Calculated properties

We ran ωB97M-V/SMD//B3LYP-D4 with no outer waters on aqueous [Fe(CH3S)(H2O)5]²⁺ (octahedral, sextet, ligand bound by 1 thiol S; ligand, in any protonation state: methanethiolate) (remark: a ligand is largely a radical, so the oxidation state is only formal) and found that its Wiberg bond order from Fe to the ligand's thiol S is 0.83, its lowest Fe–O(H2O) WBI is 0.14 and its largest Fe–water Wiberg bond order is 0.20.